DFT results

compound & case & theory & result & measured \\
\hline
anti-CdI2-type Ti2O & uniaxially strained by -2% along [1-100] & r²SCAN & lowest Γ-point phonon frequency excluding acoustic modes (imaginary reported as negative) 172.2 1/cm & - \\
HP-clinoenstatite MgSiO3 & - & HSE06 & calculated lowest direct bandgap 6.806 eV & MgSiO3 (enstatite, Pbca): band gap = 8.8 eV (300 K, normal-incidence specular reflectance) \\